Computed values

a free-standing (211) film of 5 cation layers cut from antipolar orthorhombic (Pbca) HfO2, indexed on a 10.0 × 5.2 × 5.0 Å cell, with 4 × (O replaced by NH) on each face per 89 Å² cell
functional: r2SCAN on r2SCAN+rVV10 geometries
remark: not checked against measurements; sensitive to the arrangement of H
abs. face-to-face vacuum-level offset: 0.00 eV

a free-standing (201) film of 8 cation layers cut from antipolar orthorhombic (Pbca) Hf0.5Zr0.5O2, indexed on a 10.0 × 5.2 × 5.1 Å cell, Hf and Zr in alternate planes, with 6 H2O taken up on each face per 75 Å² cell
functional: LDA on r2SCAN+rVV10 geometries
remark: not checked against measurements; some molecules are loosely bound and turn easily; sensitive to the arrangement of H
abs. face-to-face vacuum-level offset: 0.21 eV

freestanding (100)-oriented film of rocksalt GaN (Fm-3m, 8 cation layers thick), 2×2 cell, with 2 HF taken up on each face per 36 Å² cell
functional: LDA on r2SCAN+rVV10 geometries
remark: not checked against measurements; the film left that phase as it relaxed, and what it became depends on the search; sensitive to the arrangement of H
abs. face-to-face vacuum-level offset: 0.01 eV